crystal	space group	system	theory	result
La4IrSn3	Pmm2	-	r2SCAN meta-GGA	principal EFG component V_zz at the Ir site -31.0 ×10²¹ V/m²; EFG asymmetry (Ir) 0.70; abs(C_Q) for Ir 611 MHz; position of the highest-frequency peak in the iridium NQR spectrum 330 MHz
Rb2Au2P2S6	C2/m	197Au Mössbauer effect	r2SCAN+rVV10	Mössbauer quadrupole splitting of gold -5.55 mm/s; principal EFG component V_zz at the Au site -52.3 ×10²¹ V/m²; EFG asymmetry (Au) 0.06
MnCu4Au	Pmmm	-	r2SCAN meta-GGA	EFG asymmetry (Mn) 0.14; principal EFG component V_zz at the Au site 9.93 ×10²¹ V/m²; EFG asymmetry (Au) 0.97
SrCa2Te3	P-3m1	-	HSE06 + spin-orbit coupling	S (undoped, 900 K) -294 uV/K
ZrFe	Pm-3m	-	r2SCAN meta-GGA	mean spins by Hirshfeld partitioning (Fe) 1.39 μB
K2P3	Fmmm	electrons	HSE06 + spin-orbit coupling	maximum power factor divided by relaxation time at 300 K 8.0 ×10¹⁰ W/(m K² s); maximum power factor divided by relaxation time at 600 K 23 ×10¹⁰ W/(m K² s); maximum power factor divided by relaxation time at 900 K 38 ×10¹⁰ W/(m K² s)
BaGaF5	P212121	O on F's site, site 4a at 0.02 0.86 0.0	r2SCAN with HSE06 band edges	(+3/+2) defect level above the top of the valence band 0.13 eV; (+2/+1) defect level above the top of the valence band 1.04 eV
Se2S	P1	at 300 kelvin	r2SCAN+rVV10	ω at 50% κ_ph accumulation (100 nm grains) 32 cm^-1; ω at 90% κ_ph accumulation (100 nm grains) 123 cm^-1